Computed values

formula; symmetry; case; functional; remark; distance between Ir and its nearest neighbor P in the 0 charge state [Å]; magnitude of the Ir displacement from its lattice site for defect charge 0 [Å]; distance between Ir and its nearest neighbor P in the -1 charge state [Å]; magnitude of the Ir displacement from its lattice site for defect charge -1 [Å]; distance between Ir and its nearest neighbor P in the -2 charge state [Å]; magnitude of the Ir displacement from its lattice site for defect charge -2 [Å]
InAlP2; P-4m2; Ir on In's site; r2SCAN meta-GGA; this charge state isn't settled; 2.31; 0.03; 2.31; 0.01; 2.33; 0.03